{"compound": "cubic Y2O3", "space_group": "Ia-3", "system": "bixbyite-type structure, in tension along [110], other stresses relaxed", "method": "DFT-r2SCAN", "distance between the Y-O neighbours that the load stretches most (at 0% tensile strain) [Å]": 2.248, "distance between the Y-O neighbours that the load stretches most (at 1% tensile strain) [Å]": 2.262, "distance between the Y-O neighbours that the load stretches most (at 2.5% tensile strain) [Å]": 2.284, "distance between the Y-O neighbours that the load stretches most (at 5% tensile strain) [Å]": 2.324, "distance between the Y-O neighbours that the load stretches most (at 7.5% tensile strain) [Å]": 2.370, "distance between the Y-O neighbours that the load stretches most (at 10% tensile strain) [Å]": 2.427}